DFT results

intermetallic HfZrNb4 in F-43m, No. 216
functional: DFT (r2SCAN)
field gradient Vzz (Hf): 0.00 ×10²¹ V/m²
field gradient Vzz (Zr): 0.00 ×10²¹ V/m²
field gradient Vzz (Nb): 6.65 ×10²¹ V/m²
field gradient's asymmetry (Nb): 0.00
quadrupole coupling size (Nb): 51.5 MHz
highest NQR line (Nb): 8.58 MHz

Ni5SbAs in P4/mmm
functional: DFT (r2SCAN)
bulk modulus: 179 GPa

sodium cerium vanadium chloride (Na2CeVCl8) in P2/m, No. 10
functional: r²SCAN+U+rVV10
formation energy: -2.03 eV per atom

In5P3Te3 in Pmm2, No. 25
functional: r²SCAN+rVV10
interband ε2 (3 eV): 9.5
interband ε2 (5 eV): 12

uranium plutonium sulfide (UPu2S5) in Pnma, No. 62
functional: DFT (r2SCAN)
states at the Fermi level per eV per atom of its element (U 6d): 0.047
states at the Fermi level per eV per atom of its element (U 5f): 0.57
states at the Fermi level per eV per atom of its element (Pu 6d): 0.068
states at the Fermi level per eV per atom of its element (Pu 5f): 0.89
states at the Fermi level per eV per atom of its element (S 3p): 0.025

MgNi2O5 in Cmcm, No. 63
functional: r²SCAN+U
log moment slope with log volume: 0.24
hydrostatic bulk modulus: 69.7 GPa

LaYCr2C3 in Cm
functional: DFT (r2SCAN)
mean Bader charge (La): 1.47 e
mean Bader charge (Y): 1.72 e
mean Bader charge (Cr): 1.00 e
mean Bader charge (C): -1.73 e

intermetallic ScPt2Zn in Pmmn, No. 59
functional: DFT (r2SCAN)
width of hyperbolic range: 0.00 eV
mean interband ε2 from 800 to 2500 nm: 28